Relaxed structures from a DFT study of these cases:
- a P vacancy with added H near the interface of Al2O3 on In-terminated InP(001)
- a P vacancy near the interface of Al2O3 on In-terminated InP(001)

They can include metastable forms and reference structures, such as a clean host or a free molecule. Learned potentials proposed many of the starting structures, and made any amorphous part.

A periodic cell (Al58H3In56O98P47, charge +1, net moment 1 μB), relaxed in r2SCAN:
262
Lattice="11.8136 0 0 0 11.8136 0 0.3338 0.4991 31.6408" pbc="T T T"
In 6.447 5.721 -0.001
In 0.503 0.141 0.071
In 8.975 3.056 0.148
O 7.892 10.858 0.11
In 2.752 3.312 0.216
In 11.496 6.298 0.165
In 6.058 0.037 0.428
In 8.915 9.231 0.911
In 2.926 9.08 0.993
P 4.515 4.749 1.54
P 7.407 1.774 1.699
P 10.282 4.643 1.692
P 1.544 1.713 1.817
P 1.351 7.4 1.84
P 7.308 7.483 1.763
P 10.645 10.775 1.857
P 4.545 10.627 2.033
In 5.888 3.268 3.136
In 8.96 0.298 3.193
In 11.813 3.188 3.177
In 3.056 6.057 3.21
In 8.838 6.082 3.246
In 0.04 9.098 3.308
In 2.968 0.317 3.379
In 5.966 8.976 3.363
P 4.54 1.76 4.737
P 10.366 1.759 4.743
P 1.541 4.6 4.681
P 7.377 4.624 4.736
P 10.358 7.562 4.708
P 7.502 10.551 4.674
P 4.416 7.561 4.777
P 1.55 10.541 4.789
In 5.998 0.2 6.158
In 11.837 0.23 6.183
In 2.998 3.159 6.206
In 8.878 3.182 6.219
In 0.066 6.098 6.155
In 5.935 6.102 6.223
In 8.92 9.063 6.19
In 2.999 9.071 6.264
P 1.526 1.673 7.681
P 7.439 1.664 7.691
P 4.465 4.621 7.697
P 10.393 4.646 7.673
P 1.513 7.565 7.688
P 7.427 7.598 7.674
P 10.388 10.539 7.671
P 4.517 10.552 7.678
In 3.009 0.189 9.142
In 5.955 3.143 9.146
In 11.862 3.156 9.146
In 8.91 6.12 9.137
In 11.849 9.053 9.139
In 8.919 0.185 9.154
In 2.987 6.086 9.156
In 5.955 9.056 9.166
P 4.479 1.671 10.627
P 10.408 1.653 10.635
P 7.436 4.633 10.617
P 4.495 7.529 10.632
P 10.39 7.575 10.637
P 1.527 10.51 10.618
P 7.442 10.524 10.647
P 1.502 4.64 10.651
In 5.98 0.218 12.091
In 3.002 3.153 12.075
In 8.934 3.164 12.06
In 5.957 6.064 12.142
In 11.841 6.11 12.143
In 2.953 8.957 12.054
In 8.903 9.026 12.101
In 11.887 11.985 12.11
P 4.473 10.448 13.44
P 1.525 1.706 13.574
P 7.448 1.742 13.561
P 4.431 4.604 13.623
P 10.406 4.573 13.616
P 7.497 7.507 13.626
P 10.374 10.502 13.585
P 1.527 7.538 13.666
In 5.954 9.047 14.938
In 3.018 11.936 14.853
In 8.984 0.301 14.985
In 5.94 3.172 15.072
In 8.896 5.938 15.123
In 11.822 9.018 15.078
In 11.942 3.195 15.158
In 2.845 5.895 15.207
H 1.382 4.457 15.818
P 4.823 1.22 16.347
P 7.44 10.61 16.327
P 4.558 7.509 16.435
P 1.388 10.73 16.416
P 10.376 1.712 16.613
P 7.366 4.574 16.683
P 10.483 7.353 16.677
In 2.931 9.043 17.436
In 8.872 9.039 17.602
In 6.267 6.471 17.999
In 3.351 1.99 18.082
In 11.993 0.48 18.153
In 8.834 3.041 18.165
In 6.404 11.934 18.288
O 1.412 7.943 18.405
O 1.399 2.125 18.685
In 11.858 6.418 18.655
O 7.279 8.141 18.652
O 7.817 1.418 19.148
O 4.465 3.298 19.183
H 9.645 4.129 19.247
O 2.69 10.134 19.283
O 8.578 10.306 19.338
O 4.036 0.784 19.75
O 3.375 6.018 19.658
Al 1.286 9.072 19.748
O 0.61 4.723 19.831
O 5.651 10.408 19.784
Al 4.556 4.819 19.987
O 6.048 5.816 19.99
Al 7.115 9.341 19.96
O 11.37 9.37 20.001
O 11.511 11.827 20.107
Al 1.058 3.03 20.165
Al 10.054 10.725 20.343
Al 3.922 10.914 20.3
O 11.548 6.966 20.697
Al 4.353 2.272 20.824
Al 7.915 1.44 20.969
O 11.37 2.545 20.965
O 6.206 2.174 21.133
Al 3.03 6.82 21.125
O 2.17 8.325 21.095
O 2.517 3.001 21.183
O 9.491 0.496 21.338
Al 0.361 5.519 21.418
O 7.067 8.277 21.409
O 4.694 4.022 21.601
Al 6.13 6.728 21.554
Al 10.88 8.408 21.552
O 9.471 9.591 21.595
O 8.475 3.092 21.684
Al 11.334 0.875 21.828
O 3.138 10.647 21.96
Al 10.2 3.291 22.125
Al 6.647 3.692 22.138
O 2.027 5.668 22.102
O 4.466 6.926 22.141
O 7.261 11.951 22.131
O 4.233 1.152 22.346
O 10.841 4.92 22.418
O 1.211 0.929 22.54
Al 2.984 4.11 22.588
O 6.848 5.459 22.57
Al 2.109 9.263 22.62
O 9.791 7.447 22.673
Al 8.386 8.606 22.709
O 0.286 9.099 22.689
Al 5.912 1.059 22.829
Al 8.904 11.54 23.023
Al 2.8 12.111 23.014
O 10.795 11.485 23.206
O 10.928 2.281 23.394
O 6.434 2.68 23.575
Al 10.161 6.067 23.68
O 1.541 3.749 23.756
O 2.825 8.122 23.788
O 4.074 4.762 23.873
O 8.488 10.011 23.878
Al 1.007 2.05 23.961
Al 3.756 6.581 23.999
O 7.541 7.731 24.04
Al 11.732 10.267 23.998
O 8.753 1.152 24.144
O 1.763 10.379 24.218
Al 7.126 6.048 24.274
O 2.739 1.248 24.54
O 8.846 5.221 24.454
O 6.093 0.434 24.584
O 11.66 6.385 24.59
Al 7.25 1.756 24.819
Al 1.112 5.123 24.883
O 5.267 6.867 24.857
Al 10.224 1.653 25.093
Al 2.362 9.009 25.255
Al 8.125 8.976 25.311
O 12.01 1.434 25.399
Al 4.967 4.53 25.383
O 6.702 4.762 25.42
O 2.549 5.975 25.387
O 10.95 9.591 25.415
O 6.318 9.582 25.588
O 9.405 7.607 25.752
O 10.153 3.339 25.95
Al 8.443 4.148 25.898
Al 11.321 7.792 25.881
Al 3.639 1.391 26.07
O 4.563 2.949 26.123
Al 5.37 8.182 26.065
Al 6.032 11.251 26.062
O 7.76 2.518 26.259
O 1.203 8.344 26.376
O 3.692 8.769 26.359
O 9.676 0.482 26.474
O 0.991 4.285 26.453
O 4.513 11.806 26.736
O 8.549 9.74 26.908
Al 10.222 10.541 26.897
Al 0.703 0.99 26.995
O 4.456 5.317 26.996
Al 11.352 3.607 27.241
Al 2.579 5.09 27.151
O 11.063 6.546 27.193
Al 9.297 6.656 27.238
O 6.542 7.455 27.232
O 12.023 11.186 27.236
O 2.344 1.445 27.31
O 8.617 5.057 27.438
O 6.889 12.101 27.4
Al 8.381 1.297 27.595
Al 2.564 8.094 27.746
Al 4.781 3.641 27.891
O 11.486 2.007 28.034
O 1.892 6.435 28.104
Al 5.532 6.325 28.253
Al 7.633 8.867 28.265
O 3.04 3.795 28.37
O 10.782 9.436 28.418
O 4.133 7.544 28.517
Al 5.353 12.161 28.539
O 4.854 2.068 28.614
O 6.133 4.625 28.628
Al 12.054 6.144 28.56
O 6.057 9.688 28.612
O 8.819 7.484 28.661
O 8.552 2.685 28.762
O 11.635 4.441 28.821
O 1.975 9.53 28.845
Al 0.384 10.376 28.77
Al 3.035 1.923 28.945
Al 7.862 4.262 28.91
O 9.191 12.124 29.022
O 3.657 11.948 29.339
Al 10.632 1.235 29.419
Al 5.146 8.554 29.561
Al 9.992 8.408 29.683
O 11.454 7.128 29.806
O 8.45 9.55 29.771
O 6.098 7.093 29.915
O 11.772 11.723 29.892
Al 2.997 10.503 29.97
Al 8.03 11.219 29.999
O 6.427 12.029 30.014
O 1.709 2.161 30.141
Al 0.542 3.505 30.177
O 8.105 4.842 30.611
O 10.889 2.493 30.725
O 4.145 9.368 30.705
H 4.263 2.996 30.852
O 1.266 4.752 31.191
O 10.356 8.445 31.435
O 2.089 10.83 31.43

A periodic cell (Al58H3In56O98P47), relaxed in r2SCAN:
262
Lattice="11.8136 0 0 0 11.8136 0 0.3338 0.4991 31.6408" pbc="T T T"
In 0.502 0.165 0.058
In 8.97 3.081 0.136
O 7.879 10.877 0.105
In 2.745 3.338 0.224
In 11.504 6.31 0.156
In 6.055 0.067 0.429
In 8.912 9.251 0.891
In 2.921 9.108 0.978
P 4.507 4.781 1.55
P 7.405 1.805 1.7
P 10.276 4.668 1.691
P 1.534 1.739 1.82
P 1.35 7.429 1.839
P 7.301 7.51 1.756
P 10.636 10.803 1.847
P 4.536 10.655 2.03
In 5.888 3.301 3.144
In 8.96 0.328 3.199
In 11.809 3.22 3.191
In 3.055 6.098 3.224
In 8.836 6.116 3.247
In 0.036 9.133 3.306
In 2.965 0.348 3.386
In 5.965 9.01 3.368
P 4.537 1.796 4.742
P 1.537 4.643 4.694
P 7.375 4.663 4.743
P 10.354 7.603 4.711
P 7.498 10.59 4.686
P 10.359 1.791 4.757
P 4.416 7.603 4.794
P 1.542 10.575 4.795
In 5.999 0.246 6.179
In 11.837 0.265 6.205
In 2.999 3.201 6.221
In 8.872 3.222 6.24
In 5.939 6.142 6.243
In 0.066 6.152 6.175
In 8.924 9.106 6.209
In 2.991 9.115 6.286
P 1.527 1.717 7.691
P 7.431 1.714 7.72
P 4.466 4.664 7.715
P 10.397 4.69 7.679
P 1.499 7.624 7.722
P 7.435 7.638 7.69
P 4.505 10.608 7.693
P 10.387 10.581 7.698
In 3.009 0.25 9.181
In 8.926 0.242 9.19
In 5.944 3.193 9.197
In 11.861 3.199 9.164
In 2.978 6.125 9.177
In 8.931 6.167 9.164
In 5.954 9.108 9.169
In 11.849 9.121 9.207
P 7.466 4.672 10.639
P 4.485 7.588 10.622
P 7.426 10.582 10.647
P 4.451 1.74 10.687
P 10.419 1.715 10.666
P 1.509 4.662 10.672
P 10.409 7.601 10.685
P 1.508 10.624 10.68
In 5.978 0.277 12.122
In 8.963 3.217 12.13
In 5.978 6.131 12.115
In 2.961 9.038 12.051
In 8.895 9.086 12.102
In 11.905 0.325 12.236
In 2.941 3.181 12.187
In 11.862 6.102 12.2
P 4.446 10.532 13.455
P 7.469 1.768 13.593
P 4.5 4.638 13.602
P 1.548 7.605 13.64
P 7.447 7.598 13.603
P 10.365 10.568 13.56
P 10.429 4.602 13.711
P 1.459 1.886 13.829
In 2.957 11.955 14.924
In 8.983 0.305 15.038
In 5.981 9.189 14.957
In 5.966 3.197 15.116
In 8.904 6.09 15.102
In 3.178 6.222 15.059
In 11.718 9.004 15.051
In 11.774 3.358 15.609
P 4.849 1.206 16.328
H 2.329 5.426 16.429
P 1.384 10.581 16.401
P 7.476 10.622 16.4
P 4.675 7.669 16.5
P 10.514 7.361 16.627
P 7.457 4.572 16.659
P 10.383 1.527 16.775
In 2.829 8.892 17.608
In 8.948 9.008 17.642
In 0.636 5.518 17.692
In 6.344 6.432 17.975
In 3.384 1.907 18.091
In 8.853 2.97 18.198
O 1.313 7.517 18.279
In 6.356 11.91 18.347
In 0.323 12.025 18.25
O 1.44 1.95 18.737
O 7.343 8.087 18.671
O 7.77 1.397 19.181
O 4.478 3.25 19.177
O 2.817 10.179 19.152
H 9.578 4.061 19.325
O 8.54 10.296 19.361
O 3.446 5.983 19.585
O 4.163 0.747 19.745
O 0.68 4.606 19.742
Al 0.742 8.206 19.763
O 5.69 10.362 19.809
O 11.105 9.209 19.891
Al 4.605 4.776 19.953
O 6.095 5.771 19.974
Al 7.123 9.299 19.954
Al 1.086 2.925 20.168
O 11.525 11.674 20.195
Al 9.998 10.686 20.348
Al 3.947 10.855 20.253
Al 4.367 2.233 20.832
O 11.66 7.034 20.787
O 2.141 8.26 20.92
Al 7.905 1.416 20.987
O 11.382 2.467 20.95
Al 3.056 6.779 21.047
O 6.204 2.152 21.171
O 2.546 2.924 21.188
O 9.481 0.488 21.337
Al 0.385 5.475 21.255
O 7.061 8.252 21.421
Al 6.139 6.697 21.524
O 4.705 4.01 21.583
Al 10.765 8.397 21.593
O 8.472 3.072 21.697
O 9.421 9.644 21.686
Al 11.334 0.809 21.814
O 3.139 10.607 21.911
O 2.048 5.612 22.003
Al 10.213 3.255 22.079
Al 6.652 3.675 22.142
O 4.47 6.915 22.093
O 7.255 11.936 22.16
O 10.852 4.905 22.296
O 4.223 1.11 22.363
Al 2.071 9.227 22.442
O 1.201 0.894 22.544
Al 2.99 4.087 22.551
O 6.853 5.448 22.567
O 0.25 9.13 22.614
O 9.705 7.417 22.658
Al 8.319 8.617 22.747
Al 5.9 1.047 22.843
Al 8.894 11.516 23.026
Al 2.784 12.042 23.017
O 10.776 11.502 23.241
O 10.93 2.308 23.399
O 6.421 2.683 23.592
Al 10.175 6.007 23.586
O 1.546 3.74 23.731
O 2.765 8.096 23.67
O 4.065 4.76 23.842
Al 1.009 2.041 23.939
Al 3.738 6.578 23.933
O 8.448 10.015 23.925
Al 11.743 10.273 23.966
O 8.748 1.149 24.144
O 7.502 7.735 24.078
O 1.765 10.384 24.153
Al 7.152 6.036 24.255
O 8.862 5.213 24.426
O 2.732 1.225 24.537
O 11.633 6.365 24.546
O 6.087 0.441 24.605
Al 7.252 1.757 24.819
Al 1.105 5.117 24.84
O 5.224 6.856 24.836
Al 10.227 1.659 25.069
Al 2.343 8.983 25.149
O 2.534 5.985 25.345
Al 8.099 8.978 25.343
O 12.011 1.454 25.393
Al 4.963 4.563 25.355
O 6.706 4.781 25.418
O 10.948 9.592 25.382
O 6.299 9.591 25.614
O 9.384 7.629 25.768
Al 11.298 7.786 25.838
O 10.147 3.345 25.948
Al 8.449 4.154 25.889
Al 5.351 8.175 26.034
Al 3.635 1.404 26.054
O 4.549 2.975 26.11
Al 6.026 11.262 26.078
O 7.754 2.53 26.259
O 1.192 8.342 26.304
O 3.667 8.776 26.275
O 0.985 4.301 26.426
O 9.677 0.494 26.473
O 4.513 11.834 26.757
O 8.545 9.761 26.923
Al 10.224 10.549 26.869
Al 0.701 1.003 26.981
O 4.443 5.341 26.978
Al 2.567 5.112 27.115
Al 11.356 3.618 27.223
O 11.058 6.558 27.174
Al 9.291 6.67 27.24
O 6.536 7.467 27.215
O 12.017 11.199 27.214
O 2.341 1.461 27.303
O 8.613 5.07 27.43
O 6.888 12.117 27.415
Al 8.382 1.313 27.59
Al 2.552 8.126 27.676
Al 4.765 3.666 27.867
O 11.49 2.023 28.028
O 1.889 6.466 28.068
Al 5.519 6.343 28.228
O 3.023 3.822 28.349
Al 7.639 8.884 28.274
O 10.785 9.446 28.407
Al 12.056 6.166 28.537
O 4.129 7.593 28.457
Al 5.345 12.203 28.54
O 4.843 2.106 28.618
O 6.123 4.644 28.606
O 6.076 9.701 28.638
O 8.815 7.495 28.669
O 8.548 2.704 28.761
O 11.644 4.461 28.802
O 1.973 9.556 28.805
Al 0.379 10.397 28.751
Al 3.025 1.951 28.932
Al 7.849 4.278 28.896
O 9.185 12.147 29.028
O 3.651 11.976 29.342
Al 10.628 1.257 29.409
Al 5.128 8.568 29.542
Al 10.001 8.424 29.678
O 11.454 7.136 29.796
O 8.464 9.568 29.78
O 6.054 7.093 29.907
Al 2.986 10.521 29.947
O 11.773 11.746 29.876
Al 8.016 11.236 29.991
O 6.417 12.059 30.017
O 1.71 2.189 30.141
Al 0.541 3.531 30.164
O 8.089 4.861 30.601
O 10.888 2.518 30.715
O 4.123 9.377 30.687
H 4.266 3.043 30.857
O 1.26 4.778 31.185
O 10.371 8.464 31.431
O 2.075 10.845 31.409
In 6.763 6.239 31.631

A periodic cell (Al58H3In56O98P47, charge -4), relaxed in r2SCAN:
262
Lattice="11.8136 0 0 0 11.8136 0 0.3338 0.4991 31.6408" pbc="T T T"
In 0.429 0.167 0.01
O 7.906 10.861 0.058
In 9.02 3.142 0.203
In 11.452 6.307 0.217
In 6.094 0.064 0.399
In 2.729 3.462 0.387
In 2.913 9.121 1.022
In 8.865 9.229 0.979
P 4.335 5.02 1.65
P 7.355 1.865 1.689
P 1.429 1.762 1.812
P 10.237 4.724 1.799
P 7.123 7.655 1.824
P 1.264 7.508 1.889
P 10.568 10.855 1.862
P 4.503 10.738 2.026
In 5.763 3.444 3.046
In 8.872 0.38 3.211
In 11.771 3.262 3.245
In 8.684 6.24 3.22
In 2.868 6.113 3.343
In 11.774 9.212 3.338
In 2.904 0.421 3.366
In 5.953 9.156 3.452
P 4.458 1.902 4.723
P 7.277 4.728 4.725
P 10.252 7.683 4.731
P 10.277 1.845 4.776
P 1.375 4.701 4.835
P 4.317 7.709 4.802
P 1.485 10.656 4.813
P 7.417 10.747 4.801
In 11.766 0.336 6.216
In 5.89 0.393 6.218
In 2.935 3.275 6.244
In 8.784 3.308 6.223
In 5.842 6.228 6.212
In 11.723 6.235 6.236
In 8.838 9.192 6.231
In 2.923 9.19 6.309
P 1.445 1.799 7.709
P 7.352 1.83 7.743
P 4.399 4.752 7.73
P 10.259 4.767 7.732
P 1.415 7.69 7.725
P 7.338 7.71 7.692
P 4.421 10.704 7.715
P 10.315 10.656 7.716
In 2.923 0.338 9.194
In 8.84 0.33 9.18
In 5.889 3.305 9.22
In 11.778 3.288 9.174
In 2.903 6.213 9.187
In 8.798 6.251 9.208
In 5.873 9.189 9.173
In 11.765 9.165 9.201
P 4.407 7.68 10.637
P 1.428 10.666 10.632
P 7.365 10.651 10.643
P 4.412 1.811 10.669
P 10.313 1.809 10.654
P 1.433 4.752 10.673
P 7.349 4.78 10.709
P 10.312 7.678 10.693
In 5.928 0.347 12.126
In 11.777 0.318 12.141
In 2.923 3.275 12.146
In 2.886 9.145 12.061
In 8.814 9.161 12.135
In 8.897 3.332 12.156
In 5.848 6.231 12.2
In 11.773 6.188 12.22
P 4.428 10.589 13.468
P 1.449 1.786 13.581
P 7.406 1.849 13.586
P 7.405 7.656 13.646
P 1.441 7.751 13.601
P 10.238 10.686 13.59
P 10.41 4.636 13.729
P 4.343 4.765 13.666
In 2.982 0.267 14.907
In 11.625 9.108 15.045
In 5.927 9.239 15.009
In 8.876 0.417 15.129
In 5.878 3.274 15.062
In 8.959 6.191 15.147
In 2.742 6.155 15.19
In 0.257 3.262 15.384
H 1.335 4.862 15.425
P 1.364 10.713 16.348
P 4.569 1.553 16.427
P 4.543 7.65 16.437
P 7.227 10.841 16.496
P 7.435 4.611 16.607
P 10.451 1.649 16.717
P 10.484 7.541 16.692
In 2.84 9.085 17.522
In 8.793 9.154 17.509
In 2.866 2.987 17.574
In 6.294 6.462 17.895
In 8.851 2.998 18.147
In 0.38 0.321 18.246
In 1.951 5.609 18.171
In 5.979 0.413 18.404
O 1.529 7.646 18.39
O 7.29 8.099 18.578
O 1.557 1.899 18.873
O 7.765 1.383 19.118
O 4.408 3.218 19.154
H 9.483 4.064 19.352
O 2.502 10.028 19.351
O 8.57 10.206 19.409
O 3.493 5.943 19.712
O 4.288 0.562 19.754
Al 1.093 8.514 19.848
O 5.512 10.072 19.846
O 0.866 4.588 19.866
O 6.118 5.776 19.939
Al 7.074 9.26 19.902
Al 4.703 4.704 19.979
O 11.273 9.24 19.971
O 11.54 11.696 20.168
Al 1.155 2.882 20.253
Al 10.066 10.623 20.323
Al 3.875 10.704 20.279
Al 4.344 2.133 20.713
O 11.956 7.115 20.847
Al 7.958 1.356 20.92
O 11.414 2.444 20.959
O 6.237 2.095 21.098
O 2.376 8.269 21.125
Al 3.185 6.765 21.213
O 9.525 0.442 21.337
O 2.618 2.872 21.269
Al 0.522 5.517 21.303
O 7.188 8.186 21.372
Al 6.25 6.656 21.514
O 4.796 3.972 21.589
Al 10.927 8.388 21.588
O 8.522 3.013 21.673
O 9.546 9.639 21.735
Al 11.357 0.778 21.803
O 3.169 10.606 22.004
Al 10.262 3.243 22.07
Al 6.696 3.595 22.093
O 2.184 5.591 22.129
O 7.29 11.859 22.086
O 4.622 6.872 22.19
O 4.268 1.12 22.326
O 10.959 4.886 22.274
O 1.232 0.858 22.545
O 6.972 5.364 22.501
Al 3.099 4.019 22.606
O 9.83 7.38 22.631
Al 2.168 9.222 22.62
Al 8.418 8.554 22.705
O 0.349 9.125 22.684
Al 5.947 0.989 22.757
Al 8.936 11.417 22.975
Al 2.852 12.095 22.986
O 10.819 11.477 23.292
O 10.974 2.27 23.387
O 6.482 2.599 23.536
Al 10.304 5.976 23.563
O 1.607 3.69 23.765
O 2.865 8.059 23.808
Al 1.044 2.001 23.943
O 4.156 4.707 23.884
O 8.462 9.93 23.916
Al 3.792 6.515 24.012
O 7.555 7.624 24.013
Al 11.792 10.246 24.03
O 8.775 1.059 24.096
Al 7.353 5.905 24.168
O 9.004 5.09 24.332
O 1.803 10.322 24.278
O 2.793 1.232 24.515
O 6.112 12.163 24.53
O 11.731 6.308 24.568
Al 7.28 1.663 24.767
Al 1.182 5.042 24.89
Al 10.288 1.516 24.999
O 5.221 6.751 24.987
Al 8.114 8.871 25.321
Al 2.393 8.951 25.274
O 12.068 1.317 25.363
Al 5.065 4.63 25.413
O 6.832 4.72 25.356
O 2.613 5.887 25.427
O 10.987 9.5 25.41
O 6.303 9.48 25.598
O 9.428 7.508 25.728
Al 8.563 4.027 25.798
O 10.228 3.212 25.883
Al 11.363 7.713 25.865
Al 3.686 1.406 26.043
Al 6.02 11.172 26.003
O 4.638 2.967 26.111
Al 5.36 8.094 26.149
O 7.805 2.427 26.21
O 1.236 8.255 26.377
O 3.702 8.751 26.403
O 9.722 12.158 26.387
O 1.033 4.219 26.456
O 4.528 11.784 26.693
O 8.563 9.633 26.909
Al 10.247 10.434 26.902
Al 0.741 0.916 26.982
O 4.546 5.283 27.085
Al 11.383 3.532 27.216
Al 2.63 5.04 27.184
O 11.117 6.508 27.201
Al 9.35 6.583 27.227
O 12.06 11.11 27.234
O 2.378 1.425 27.279
O 8.764 4.941 27.313
O 6.605 7.386 27.253
O 6.899 12.012 27.331
Al 8.442 1.117 27.474
Al 2.581 8.049 27.78
Al 4.871 3.582 27.886
O 11.52 1.939 27.991
O 1.916 6.378 28.138
Al 5.647 6.239 28.318
Al 7.633 8.759 28.273
O 3.112 3.743 28.366
O 10.788 9.386 28.441
O 4.169 7.498 28.517
Al 5.36 12.092 28.503
O 4.885 2.005 28.607
O 8.875 2.493 28.601
O 6.33 4.483 28.56
Al 12.071 6.092 28.6
O 8.859 7.402 28.646
O 6.061 9.607 28.633
Al 8.098 4.076 28.76
O 11.675 4.378 28.794
Al 0.358 10.372 28.814
Al 3.053 1.896 28.93
O 1.954 9.487 28.87
O 9.181 11.95 28.924
Al 10.473 1.313 29.339
O 3.667 11.887 29.296
Al 5.167 8.465 29.616
Al 9.984 8.353 29.706
O 11.455 7.092 29.835
O 8.427 9.447 29.779
O 6.138 7.005 29.918
O 11.683 11.748 29.863
Al 2.998 10.462 29.972
Al 8.02 11.125 29.966
O 6.439 11.985 29.972
O 1.724 2.131 30.11
Al 0.55 3.466 30.189
O 8.625 4.715 30.271
O 10.899 2.46 30.732
O 4.133 9.321 30.722
H 4.196 3.118 30.969
O 1.214 4.754 31.194
O 2.069 10.855 31.404
O 10.324 8.446 31.465
In 7.073 5.975 31.592
